Within DFT (r2SCAN), an O atom (bonded to 1 Ga and 3 Zn; 2.75 Å from the defect) at an O vacancy holding one H (charge +1; as H on metal; the missing O was bonded to 1 In, 1 Ga and 1 Zn; nearest metals Ga at 1.7 Å, Zn at 2.0 Å, In at 2.3 Å, Ga at 2.8 Å and Ga at 3.3 Å) in a-InGaZnO4 at a low density of 5.53 g/cm³ (remark: such values missed their lab check; a learned potential made the glass; includes a lasting rearrangement of the glass) is found to have a C_Q(¹⁷O) of -2.48 MHz and an asymmetry parameter of the nuclear quadrupole interaction of 0.47.